Relaxed structures from a DFT study of these cases:
- an O vacancy with added 2 H near the interface of monoclinic HfO2(001) on amorphous SiO2
- an O vacancy near the interface of monoclinic HfO2(001) on amorphous SiO2

They can include metastable forms and reference structures, such as a clean host or a free molecule. Learned potentials proposed many of the starting structures, and made any amorphous part.

A periodic cell (H2Hf50O177Si39, charge +3, net moment 1 μB), relaxed in r2SCAN:
268
Lattice="11.4649 0 0 0.1224 11.5557 0 0 0 26.6217" pbc="T T T"
O 0.526 4.078 0.034
O 10.469 1.841 0.085
O 2.88 8.639 0.08
O 7.929 8.848 0.106
O 3.426 11.314 0.09
O 1.181 6.731 0.209
O 6.103 4.152 0.303
O 2.766 2.287 0.511
O 9.642 5.287 0.548
O 0.584 9.305 0.495
O 7.435 0.257 0.614
Hf 5.666 11.394 0.626
O 5.472 6.996 0.732
Hf 3.558 6.774 0.89
Hf 9.989 9.016 0.941
Hf 0.762 2.239 1.19
Hf 7.726 4.502 1.209
Hf 9.111 0.792 1.367
Hf 4.684 3.182 1.362
Hf 2.386 10.095 1.525
Hf 0.121 5.583 1.555
Hf 6.813 8.002 1.65
O 1.169 0.312 1.776
O 8.277 2.697 1.804
O 3.582 4.908 1.757
O 5.818 9.728 1.878
O 10.625 7.36 2.007
O 5.452 1.46 2.38
O 10.114 10.699 2.395
O 0.893 3.776 2.534
O 7.736 6.171 2.458
O 3.265 8.352 2.567
O 10.795 1.757 2.731
O 8.599 8.675 2.713
O 6.28 4.039 2.826
O 1.632 6.274 2.847
O 3.821 10.969 2.792
O 3.508 2.849 3.235
O 10.31 5.118 3.239
O 8.12 0.56 3.273
O 1.221 9.733 3.272
O 5.865 7.578 3.485
Hf 0.194 0.001 3.621
Hf 7.12 2.293 3.648
Hf 2.601 4.623 3.67
Hf 9.476 6.964 3.674
Hf 4.806 9.343 3.714
Hf 3.962 1.056 4.008
Hf 10.836 3.357 4.122
Hf 6.298 5.697 4.143
Hf 1.751 7.934 4.102
Hf 8.657 10.305 4.05
O 1.921 0.785 4.428
O 6.636 10.024 4.448
O 8.83 3.039 4.515
O 4.3 5.395 4.49
O 11.206 7.557 4.575
O 10.518 10.545 5.04
O 5.849 1.309 5.054
O 1.282 3.634 5.105
O 8.194 5.92 5.122
O 3.622 8.24 5.17
O 11.123 1.466 5.333
O 6.566 3.779 5.405
O 2.039 6.079 5.43
O 8.917 8.38 5.373
O 4.347 10.711 5.355
O 3.588 2.056 5.929
O 1.341 8.99 5.941
O 8.255 11.312 5.913
O 10.477 4.386 5.973
O 5.938 6.604 6.061
Hf 1.58 1.755 6.246
Hf 6.271 10.951 6.239
Hf 8.46 4.068 6.32
Hf 3.914 6.373 6.344
Hf 10.822 8.615 6.301
Hf 9.862 0.436 6.654
Hf 5.315 2.75 6.704
Hf 3.08 9.662 6.72
Hf 0.743 5.078 6.754
Hf 7.688 7.339 6.763
O 8.954 2.246 7.146
O 6.698 9.122 7.115
O 2.132 11.473 7.09
O 4.351 4.529 7.156
O 11.291 6.865 7.246
O 10.857 10.299 7.627
O 6.223 1.041 7.684
O 1.651 3.383 7.728
O 8.563 5.664 7.787
O 3.982 7.98 7.792
O 0.07 1.325 7.944
O 4.773 10.533 7.932
O 7.007 3.621 8.023
O 2.435 5.968 8.044
O 9.329 8.205 8.044
O 8.813 0.083 8.53
O 4.256 2.389 8.618
O 2.009 9.342 8.562
O 11.17 4.728 8.658
O 6.639 7.028 8.712
Hf 0.929 11.103 8.783
Hf 7.948 1.89 8.905
Hf 3.291 4.248 8.915
Hf 5.661 8.788 8.917
Hf 10.226 6.53 9.064
Hf 4.839 0.549 9.209
Hf 9.329 9.822 9.344
Hf 0.172 2.909 9.355
Hf 7.113 5.2 9.43
Hf 2.486 7.562 9.441
O 7.345 9.569 9.746
O 2.724 0.069 9.779
O 9.664 2.431 9.889
O 5.09 4.868 9.867
O 0.539 7.166 9.931
H 2.969 10.68 9.973
O 11.206 10.118 10.188
O 6.564 0.855 10.315
O 2.091 3.053 10.323
O 8.982 5.358 10.403
O 0.472 0.956 10.537
O 4.394 7.763 10.467
O 5.07 10.242 10.518
H 4.023 2.44 10.552
O 7.358 3.292 10.578
O 2.814 5.569 10.608
O 9.674 7.91 10.761
O 4.259 1.655 11.076
O 2.137 9.014 11.186
O 8.944 10.937 11.157
O 11.302 3.834 11.269
O 6.721 6.098 11.542
Hf 2.172 1.23 11.63
Hf 9.259 3.656 11.594
Hf 4.732 5.879 11.622
Hf 7.04 10.45 11.625
Hf 0.103 8.231 11.739
Hf 10.718 11.487 11.823
Hf 6.25 2.212 11.894
Hf 1.567 4.596 12.046
Hf 3.904 9.361 11.958
Hf 8.405 7.033 12.421
O 7.434 8.745 12.394
O 5.035 3.827 12.483
O 1.532 6.881 12.527
O 11.008 9.825 12.717
O 7.256 0.639 12.929
O 9.734 1.571 12.871
O 2.547 2.87 12.874
O 5.33 10.598 13.037
O 0.914 0.493 13.085
O 7.719 3.021 13.08
O 9.39 4.954 13.094
O 4.047 7.663 13.054
O 10.52 7.085 13.19
O 3.307 5.34 13.268
O 4.802 1.612 13.571
Si 4.008 3.128 13.576
Si 2.734 6.833 13.618
Si 8.341 1.639 13.715
O 0.508 4.821 13.658
Si 10.607 5.602 13.981
O 1.684 9.749 14.221
Si 5.033 0.094 14.275
O 8.119 6.936 14.375
Si 0.881 11.192 14.474
O 10.807 11.012 14.966
O 3.859 11.131 15.021
O 3.89 3.485 15.09
O 2.296 7.333 15.085
O 8.242 1.62 15.322
O 6.144 0.234 15.403
O 8.985 9.132 15.521
O 10.431 5.389 15.564
Si 1.655 8.754 15.552
O 1.485 0.336 15.748
Si 8.262 7.683 15.796
O 0.099 8.685 15.939
Si 10.365 9.803 15.995
Si 6.909 1.365 16.283
Si 2.918 11.118 16.339
O 6.03 2.731 16.401
O 6.796 7.854 16.412
Si 4.639 3.58 16.523
O 2.531 9.562 16.655
O 4.812 5.16 16.755
O 9.099 6.945 16.991
Si 10.305 5.876 17.117
O 10.258 10.41 17.459
O 3.465 0.325 17.563
O 3.584 2.963 17.557
O 0.225 6.582 17.562
O 7.195 0.771 17.741
O 4.607 7.7 17.656
Si 6.115 8.306 17.799
Si 4.25 6.136 17.938
O 6.346 9.896 17.863
O 2.672 5.963 18.122
O 10.049 4.724 18.256
Si 3.125 1.682 18.418
O 1.549 1.678 18.712
Si 1.266 6.374 18.786
Si 7.053 11.051 18.753
Si 10.105 10.597 19.058
O 5.051 5.633 19.242
O 6.703 7.682 19.185
O 8.507 10.664 19.363
O 10.773 0.379 19.467
O 1.428 7.737 19.616
O 4.038 1.697 19.723
Si 10.756 4.399 19.723
O 0.696 5.207 19.742
O 10.813 9.362 19.832
Si 0.422 1.472 19.873
O 5.972 11.324 19.913
O 11.069 2.847 19.983
Si 6.201 6.415 20.062
O 7.447 5.449 20.346
Si 0.779 8.928 20.471
O 1.851 10.154 20.458
Si 4.864 0.749 20.734
O 9.85 4.86 20.983
O 1.218 1.02 21.231
O 5.901 1.673 21.542
O 5.501 6.802 21.482
Si 8.373 4.996 21.592
Si 2.222 11.248 21.613
O 3.83 11.542 21.607
O 5.257 4.164 21.965
O 0.555 8.491 22.022
O 7.789 3.574 22.174
Si 6.287 2.981 22.381
Si 5.049 5.666 22.544
O 8.316 6.156 22.751
O 1.716 10.607 23.04
O 3.546 5.787 23.064
Si 0.748 9.322 23.393
O 6.066 2.48 23.921
O 5.985 5.789 23.864
Si 7.374 6.561 24.018
O 10.777 9.785 23.962
O 10.116 0.686 24.311
O 1.683 4.701 24.34
O 7.102 8.129 24.269
O 11.231 2.975 24.393
Si 3.206 5.158 24.521
O 8.27 10.394 24.485
O 3.522 1.408 24.578
O 1.333 8.376 24.576
O 10.671 5.481 24.756
Si 9.799 10.751 24.782
Si 4.795 2.419 24.887
O 4.101 3.866 24.945
Si 0.314 4.352 25.039
Si 11.073 1.605 25.18
Si 7.265 9.393 25.271
O 8.098 5.995 25.374
O 1.106 1.071 25.68
O 3.451 6.215 25.671
O 5.929 10.18 25.699
Si 9.659 6.19 25.784
Si 2.743 1.084 25.961
O 10.12 7.7 26.013
Si 1.38 8.208 26.17
O 5.194 1.812 26.369
O 9.957 10.767 26.412

A periodic cell (H2Hf50O177Si39, charge +4), relaxed in r2SCAN:
268
Lattice="11.4649 0 0 0.1224 11.5557 0 0 0 26.6217" pbc="T T T"
O 0.548 4.061 0.016
O 10.49 1.822 0.07
O 2.899 8.623 0.061
O 7.952 8.841 0.093
O 3.446 11.299 0.08
O 1.209 6.711 0.203
O 6.113 4.137 0.276
O 2.787 2.272 0.496
O 9.662 5.265 0.534
O 0.604 9.288 0.48
O 7.453 0.243 0.602
Hf 5.685 11.379 0.609
O 5.502 6.981 0.711
Hf 3.587 6.759 0.859
Hf 10.009 8.999 0.929
Hf 0.783 2.219 1.171
Hf 7.74 4.486 1.178
Hf 4.699 3.167 1.341
Hf 9.13 0.774 1.354
Hf 0.14 5.563 1.536
Hf 2.406 10.075 1.509
Hf 6.838 7.991 1.631
O 3.599 4.897 1.742
O 1.194 0.297 1.775
O 8.293 2.682 1.788
O 5.839 9.715 1.868
O 10.651 7.345 1.998
O 5.469 1.447 2.367
O 7.756 6.154 2.432
O 10.135 10.684 2.399
O 0.911 3.757 2.517
O 3.285 8.335 2.552
O 10.817 1.736 2.721
O 8.62 8.662 2.706
O 6.294 4.024 2.795
O 1.641 6.253 2.845
O 3.837 10.948 2.783
O 3.51 2.822 3.21
O 10.328 5.097 3.222
O 8.137 0.543 3.262
O 1.232 9.709 3.253
O 5.888 7.563 3.468
Hf 7.133 2.275 3.618
Hf 2.618 4.603 3.644
Hf 0.334 11.532 3.608
Hf 9.505 6.949 3.654
Hf 4.832 9.327 3.698
Hf 3.972 1.036 3.987
Hf 10.858 3.337 4.098
Hf 6.321 5.677 4.104
Hf 1.772 7.918 4.082
Hf 8.674 10.294 4.051
O 1.936 0.739 4.441
O 6.659 10.021 4.442
O 8.852 3.011 4.499
O 4.321 5.369 4.47
O 11.23 7.539 4.578
O 5.858 1.287 5.037
O 1.3 3.606 5.094
O 8.209 5.904 5.088
O 10.549 10.52 5.067
O 3.644 8.214 5.155
O 11.141 1.447 5.338
O 4.365 10.687 5.347
O 6.581 3.752 5.366
O 2.058 6.055 5.421
O 8.945 8.37 5.358
O 3.592 2.043 5.902
O 10.493 4.388 5.941
O 1.371 8.997 5.922
O 8.285 11.312 5.918
O 5.959 6.585 6.031
Hf 1.595 1.726 6.236
Hf 6.287 10.968 6.232
Hf 8.479 4.043 6.273
Hf 3.943 6.339 6.308
Hf 10.858 8.627 6.285
Hf 9.907 0.404 6.68
Hf 5.322 2.719 6.67
Hf 0.759 5.052 6.721
Hf 7.703 7.335 6.709
Hf 3.122 9.631 6.706
O 4.363 4.504 7.148
O 6.725 9.127 7.088
O 2.198 11.452 7.137
O 9.005 2.241 7.165
O 11.341 6.868 7.25
O 6.215 1.044 7.68
O 1.634 3.369 7.721
O 8.576 5.668 7.733
O 10.906 10.269 7.704
O 4.014 7.943 7.768
O 4.781 10.522 7.929
O 0.113 1.272 7.951
O 7.015 3.618 7.957
O 2.451 5.921 8.037
O 9.347 8.208 8.021
O 8.824 0.064 8.528
O 4.237 2.369 8.58
O 11.111 4.702 8.618
O 2.007 9.249 8.557
O 6.643 7.032 8.658
Hf 1.106 11.07 8.844
Hf 7.897 1.859 8.856
Hf 3.321 4.178 8.908
Hf 5.699 8.807 8.857
Hf 10.226 6.531 8.989
Hf 4.711 0.547 9.276
Hf 0.103 2.88 9.294
Hf 7.074 5.197 9.321
Hf 9.393 9.814 9.325
Hf 2.519 7.479 9.365
O 7.428 9.529 9.727
O 5.087 4.895 9.821
O 2.715 0.079 9.877
O 9.608 2.393 9.934
O 0.565 7.085 9.96
O 6.575 0.826 10.28
O 1.997 3.055 10.297
O 8.914 5.437 10.324
O 11.289 10.059 10.321
O 4.379 7.727 10.423
O 0.406 0.997 10.522
O 7.271 3.341 10.514
O 5.152 10.156 10.482
O 2.822 5.512 10.625
O 9.714 7.898 10.741
O 8.971 11.04 11.14
O 4.305 1.498 11.155
O 11.247 3.849 11.237
O 2.116 8.993 11.299
Hf 2.281 1.368 11.395
Hf 9.196 3.796 11.438
O 6.712 6.145 11.544
Hf 4.75 5.813 11.613
Hf 7.025 10.455 11.551
Hf 0.166 8.12 11.689
Hf 10.77 11.464 11.74
Hf 6.166 2.173 11.802
Hf 3.949 9.208 11.844
Hf 1.533 4.579 12.042
Hf 8.393 7.057 12.377
O 7.495 8.812 12.414
O 5.094 3.863 12.496
O 1.557 6.805 12.567
O 2.578 2.885 12.815
O 10.791 9.698 12.791
O 8.008 2.754 12.854
O 5.187 10.598 12.948
O 1.004 0.369 12.993
O 7.083 0.539 12.99
O 9.313 4.998 13.037
O 4.096 7.562 13.009
O 10.55 7.071 13.178
O 3.311 5.259 13.309
O 9.703 0.874 13.476
H 10.208 9.473 13.534
O 4.911 1.721 13.605
Si 4.006 3.193 13.574
O 0.434 4.756 13.636
Si 2.783 6.768 13.637
Si 8.199 1.457 13.795
Si 10.552 5.57 13.956
Si 5.058 0.139 14.18
O 1.737 9.7 14.209
H 10.099 0.329 14.287
O 8.154 6.973 14.347
Si 1.063 11.187 14.454
O 3.785 11.345 14.867
O 10.966 10.969 15.006
O 3.753 3.421 15.105
O 2.398 7.327 15.098
O 6.061 0.13 15.435
O 8.027 1.661 15.369
O 9.24 9.084 15.405
O 10.361 5.342 15.535
Si 1.837 8.771 15.588
O 1.516 0.329 15.791
Si 8.358 7.711 15.76
O 0.322 8.77 16.132
Si 10.516 9.778 16.109
Si 6.729 1.31 16.347
Si 3.043 11.206 16.299
O 6.921 8.013 16.377
O 5.831 2.647 16.468
Si 4.485 3.559 16.541
O 2.799 9.614 16.578
O 4.747 5.135 16.695
O 9.165 6.978 16.971
Si 10.318 5.842 17.093
O 3.588 0.424 17.508
O 0.275 6.5 17.477
O 10.195 10.429 17.503
O 3.42 3.041 17.62
O 4.687 7.663 17.564
O 7.1 0.755 17.794
Si 6.164 8.311 17.774
Si 4.282 6.127 17.905
O 6.277 9.902 17.911
O 2.709 6.021 18.145
O 10.042 4.726 18.253
Si 3.104 1.691 18.445
O 1.537 1.511 18.724
Si 1.271 6.384 18.755
Si 6.981 11.04 18.814
O 6.758 7.65 19.135
Si 10.041 10.606 19.123
O 5.119 5.603 19.175
O 8.446 10.657 19.403
O 10.695 0.394 19.518
O 1.362 7.778 19.542
O 4.026 1.715 19.74
Si 10.773 4.404 19.715
O 0.701 5.232 19.724
Si 0.399 1.442 19.894
O 11.119 2.856 19.933
O 10.76 9.368 19.866
Si 6.245 6.392 20.026
O 5.907 11.294 19.975
O 7.489 5.434 20.331
Si 0.745 8.931 20.471
O 1.808 10.165 20.463
Si 4.825 0.76 20.773
O 9.879 4.837 20.986
O 1.166 1.016 21.271
O 5.513 6.787 21.426
O 3.658 0.009 21.634
O 5.888 1.669 21.556
Si 8.399 4.979 21.59
Si 2.18 11.245 21.637
O 5.284 4.163 21.945
O 0.553 8.459 22.012
O 7.81 3.557 22.162
Si 6.303 2.98 22.38
Si 5.066 5.669 22.512
O 8.34 6.141 22.743
O 3.562 5.78 23.033
O 1.69 10.581 23.052
Si 0.736 9.283 23.393
O 5.997 5.804 23.834
O 6.092 2.486 23.921
Si 7.395 6.554 24.006
O 10.763 9.737 23.96
O 10.153 0.657 24.293
O 1.695 4.703 24.316
O 7.139 8.124 24.253
O 11.258 2.954 24.376
Si 3.222 5.151 24.49
O 8.276 10.405 24.482
O 3.545 1.392 24.563
O 1.336 8.338 24.565
O 10.682 5.459 24.74
Si 9.812 10.735 24.775
Si 4.812 2.411 24.874
O 4.109 3.854 24.919
Si 0.333 4.337 25.019
Si 11.099 1.586 25.165
Si 7.284 9.386 25.259
O 8.11 5.978 25.366
O 3.475 6.205 25.642
O 1.129 1.054 25.674
O 5.941 10.158 25.689
Si 9.674 6.168 25.771
Si 2.768 1.067 25.947
O 10.139 7.676 26.011
Si 1.397 8.186 26.159
O 5.209 1.797 26.356
O 9.975 10.753 26.407

A periodic cell (H2Hf50O177Si39, charge +4), relaxed in r2SCAN:
268
Lattice="11.4649 0 0 0.1224 11.5557 0 0 0 26.6217" pbc="T T T"
O 0.547 4.066 0.028
O 10.514 1.823 0.075
O 2.932 8.628 0.074
O 7.984 8.847 0.095
O 3.474 11.312 0.074
O 1.232 6.716 0.231
O 6.163 4.141 0.274
O 2.818 2.286 0.493
O 9.685 5.293 0.529
O 0.639 9.299 0.492
O 7.487 0.266 0.59
Hf 5.721 11.395 0.6
O 5.537 6.995 0.728
Hf 3.623 6.774 0.897
Hf 10.045 9.013 0.937
Hf 0.812 2.236 1.17
Hf 7.78 4.504 1.186
Hf 4.738 3.178 1.324
Hf 9.162 0.785 1.352
Hf 0.167 5.574 1.544
Hf 2.445 10.095 1.507
Hf 6.879 8.007 1.637
O 1.228 0.311 1.766
O 8.34 2.703 1.796
O 3.648 4.905 1.751
O 5.89 9.739 1.874
O 10.688 7.362 2.011
O 5.513 1.471 2.356
O 7.799 6.177 2.442
O 10.173 10.703 2.399
O 0.953 3.776 2.52
O 3.332 8.36 2.56
O 10.857 1.757 2.724
O 8.66 8.681 2.727
O 6.34 4.049 2.797
O 1.691 6.274 2.842
O 3.881 10.973 2.775
O 3.558 2.845 3.206
O 10.361 5.116 3.229
O 8.168 0.559 3.255
O 1.275 9.731 3.253
O 5.93 7.59 3.474
Hf 0.259 -0.001 3.603
Hf 7.184 2.303 3.615
Hf 2.671 4.625 3.642
Hf 9.553 6.974 3.671
Hf 4.884 9.358 3.697
Hf 4.02 1.061 3.977
Hf 10.91 3.359 4.101
Hf 6.373 5.705 4.107
Hf 1.819 7.941 4.08
Hf 8.727 10.323 4.054
O 1.982 0.773 4.427
O 8.904 3.02 4.517
O 4.37 5.412 4.464
O 6.713 10.034 4.459
O 11.278 7.561 4.59
O 5.907 1.321 5.03
O 1.349 3.641 5.089
O 8.26 5.938 5.097
O 10.596 10.559 5.053
O 3.692 8.252 5.152
O 11.195 1.486 5.338
O 4.42 10.726 5.34
O 6.635 3.792 5.361
O 2.108 6.092 5.418
O 9.011 8.404 5.408
O 3.642 2.073 5.891
O 10.546 4.428 5.941
O 1.422 9.021 5.917
O 8.335 11.375 5.907
O 6.017 6.632 6.035
Hf 1.651 1.754 6.23
Hf 6.343 11.002 6.23
Hf 8.533 4.083 6.275
Hf 3.995 6.393 6.3
Hf 10.924 8.652 6.307
Hf 9.961 0.453 6.663
Hf 5.372 2.757 6.653
Hf 0.814 5.09 6.712
Hf 7.758 7.364 6.736
Hf 3.171 9.678 6.697
O 4.402 4.544 7.113
O 6.821 9.182 7.12
O 2.227 11.481 7.109
O 9.101 2.313 7.212
O 11.39 6.895 7.277
O 6.283 1.091 7.671
O 1.679 3.404 7.707
O 8.633 5.697 7.737
O 10.931 10.322 7.657
O 4.07 7.995 7.762
O 7.059 3.656 7.946
O 4.848 10.562 7.918
O 0.157 1.304 7.958
O 2.5 5.977 8.026
O 9.418 8.209 8.145
O 8.856 0.12 8.517
O 2.056 9.298 8.53
O 4.297 2.419 8.551
O 11.191 4.744 8.641
O 6.694 7.071 8.658
Hf 7.943 1.922 8.864
Hf 3.382 4.229 8.871
Hf 5.76 8.855 8.868
Hf 1.142 11.095 8.85
Hf 10.336 6.557 9.061
Hf 4.791 0.598 9.25
Hf 0.154 2.903 9.289
Hf 7.155 5.237 9.307
Hf 9.418 9.912 9.306
Hf 2.57 7.544 9.353
O 2.788 0.153 9.809
O 5.138 4.947 9.78
O 7.472 9.534 9.78
O 9.676 2.334 10.037
O 0.607 7.269 9.992
O 11.276 10.117 10.235
O 6.638 0.877 10.271
O 2.063 3.122 10.264
O 8.995 5.42 10.301
O 4.439 7.785 10.409
O 0.523 1.041 10.511
O 7.362 3.377 10.491
O 5.205 10.226 10.491
O 2.855 5.581 10.591
O 4.377 1.578 11.108
O 9.833 7.861 11.133
O 11.306 3.87 11.238
O 2.221 9.13 11.243
O 9.008 10.96 11.16
Hf 2.392 1.44 11.328
Hf 9.245 3.807 11.498
O 6.761 6.178 11.493
Hf 4.773 5.877 11.554
Hf 7.062 10.522 11.586
Hf 10.573 0.201 11.703
Hf 6.224 2.255 11.802
Hf 0.278 8.391 11.756
Hf 4.032 9.271 11.862
Hf 1.56 4.639 11.988
O 5.117 3.964 12.42
Hf 8.297 7.102 12.433
O 1.558 6.884 12.532
O 7.336 8.831 12.47
O 11.314 10.191 12.742
O 2.602 2.942 12.792
O 7.217 0.679 12.896
O 9.542 5.218 12.935
O 7.887 3.034 12.959
O 4.111 7.584 12.981
O 5.132 10.746 12.972
O 9.794 1.374 13.144
O 1.054 0.574 13.151
O 3.329 5.284 13.235
Si 4.03 3.353 13.533
O 4.961 1.877 13.559
Si 2.797 6.788 13.604
Si 8.305 1.639 13.729
O 0.565 4.812 13.669
H 1.21 1.295 13.786
O 10.752 7.226 13.793
Si 10.669 5.533 14.087
O 1.641 9.408 14.1
Si 4.918 0.316 14.17
Si 0.598 10.729 14.236
O 8.026 6.829 14.373
H 10.331 7.747 14.526
O 3.427 0.2 14.719
O 10.636 10.435 15.005
O 3.81 3.56 15.074
O 2.49 7.212 15.118
O 8.033 1.673 15.311
O 5.938 0.224 15.394
O 10.35 5.056 15.576
Si 1.943 8.68 15.572
O 1.26 11.505 15.577
O 9.46 8.336 15.828
Si 8.195 7.282 15.92
Si 2.784 11.256 16.067
Si 6.726 1.357 16.283
Si 10.563 9.435 16.282
O 3.02 9.65 16.271
O 6.829 7.897 16.437
O 0.55 8.67 16.363
O 5.835 2.703 16.474
Si 4.479 3.606 16.55
O 4.706 5.174 16.814
O 8.655 6.185 17.025
Si 10.089 5.439 17.158
O 3.172 0.465 17.354
O 3.356 3.055 17.555
O 11.322 6.395 17.594
O 4.528 7.711 17.575
O 10.174 10.166 17.616
O 7.094 0.746 17.711
Si 6.026 8.318 17.778
O 6.241 9.903 17.833
Si 4.081 6.185 17.935
O 2.473 6.084 17.996
O 10.026 4.256 18.262
Si 2.918 1.724 18.358
O 1.363 1.721 18.744
Si 1.039 6.294 18.721
Si 6.948 11.044 18.739
O 6.581 7.691 19.168
Si 9.981 10.54 19.183
O 4.807 5.744 19.305
O 8.38 10.662 19.393
O 10.66 0.345 19.458
O 3.889 1.609 19.613
O 1.106 7.655 19.558
O 0.643 5.044 19.665
Si 10.708 4.225 19.777
O 5.87 11.311 19.891
Si 0.319 1.389 19.952
Si 6.064 6.441 20.062
O 10.641 9.375 20.081
O 10.995 2.741 20.289
O 7.304 5.444 20.282
Si 0.641 8.833 20.536
O 1.781 9.999 20.463
Si 4.741 0.737 20.67
O 9.751 4.898 20.884
O 1.151 0.862 21.242
O 5.736 1.726 21.447
Si 8.274 4.992 21.503
O 5.468 6.849 21.517
Si 2.18 11.11 21.598
O 3.765 11.476 21.558
O 5.215 4.212 21.974
O 7.726 3.546 22.055
O 0.535 8.346 22.077
Si 6.22 2.985 22.309
Si 5.03 5.707 22.576
O 8.257 6.13 22.682
O 1.728 10.483 23.041
O 3.532 5.822 23.102
Si 0.753 9.218 23.418
O 6.071 2.448 23.846
O 5.977 5.817 23.891
Si 7.388 6.557 23.992
O 10.798 9.719 23.991
O 7.158 8.13 24.249
O 10.187 0.646 24.291
O 11.231 2.967 24.386
O 1.724 4.638 24.351
Si 3.231 5.137 24.539
O 8.309 10.403 24.485
O 3.553 1.397 24.554
O 1.362 8.291 24.594
O 10.728 5.492 24.74
Si 4.831 2.401 24.849
Si 9.844 10.728 24.782
O 4.154 3.855 24.934
Si 0.337 4.334 25.029
Si 11.113 1.589 25.166
O 8.153 5.99 25.327
Si 7.313 9.387 25.258
O 1.151 1.078 25.673
O 3.479 6.178 25.701
O 5.973 10.163 25.693
Si 9.704 6.192 25.761
Si 2.789 1.08 25.944
O 10.17 7.696 26.019
Si 1.429 8.184 26.185
O 5.244 1.8 26.332
O 10.004 10.76 26.415
